Calculated properties

According to r2SCAN, tetragonal Co5 Fe1 Si2 [P4/mmm, tetragonal] has a maximum atomic magnetic moment μ_max of 2.99 μ_B, a μ_0M_s of 1.32 T, a magnitude of the spin polarisation of the Fermi-level density of states of 17 % and an E(lowest non-FM order) − E(FM) of 81 meV per magnetic atom.

According to r2SCAN, LuSbO4 [P-1] has a bulk modulus B of 165 GPa.